First-principles data

| crystal | space group | system | functional | remark | result |
|---|---|---|---|---|---|
| clean Ru(0001) | - | reaction RuCp2 → C10H9Ru* + H* (by C-H scission; RuCp2 = bis(cyclopentadienyl)ruthenium) at a full inhibitor layer of (dimethylamino)trimethylsilane (bound by SiMe3(NMe2) → SiC5H14N* + ½ H2; 1.9 per nm²), less one molecule per cell,, lateral cell area 1.57 nm², under 10 Pa of gas | transition-state theory on optB88-vdW//r2SCAN+rVV10 | not checked against measurements; other bonds change too; the inhibitors move aside, over an unknown barrier; with estimated vibrations | log10 of the net rate per site in s⁻¹ at 150 °C, ignoring competing reactions 4.2; log10 of the net rate per site in s⁻¹ at 250 °C, ignoring competing reactions 4.2; log10 of the net rate per site in s⁻¹ at 350 °C, ignoring competing reactions 4.1 |
| hexagonal La2O3 | P-3m1 | N on O's site next to N on O's site, in its lowest form at each charge | DFT (r2SCAN) | the pair may not be bound; not checked against measurements | defect relaxation volume in charge state -2 at E_F = E_VBM 6.8 Å^3; relaxation volume at charge -2, Fermi level at the bottom of the conduction band 6.2 Å^3; sensitivity of the defect formation energy to biaxial tensile strain in the (001) plane, charge state -2, electron chemical potential at the VBM -190 meV/%; minimum ∂E_form/∂ε over orientations, uniaxial tension along [100] with lateral relaxation, charge state -2, Fermi level at E_v -39 meV/%; max ∂E_form/∂ε for [100] uniaxial stress, tension positive, maximum taken over orientations, charge state q = -2, ε_F = VBM -35 meV/% |